{"formula": "finnemanite (Pb5As3O9Cl)", "case": "Pb 4f, reference: lead, in space group 225", "xc": "DFT (r2SCAN)", "EB referred to the valence-band maximum (VBM) [eV]": 136.79, "ΔBE [eV]": -0.11, "initial-state contribution to the binding energy shift [eV]": -1.74, "core-level shift due to final-state effects [eV]": 1.63}
{"formula": "BaCaAg2P2", "sg": "P-3m1", "xc": "DFT (r2SCAN)", "√⟨u²⟩ per Cartesian component for Ba at 0 K [Å]": 0.039, "√⟨u²⟩ per Cartesian component for Ca at 0 K [Å]": 0.054, "√⟨u²⟩ per Cartesian component for Ag at 0 K [Å]": 0.044, "√⟨u²⟩ per Cartesian component for P at 0 K [Å]": 0.056}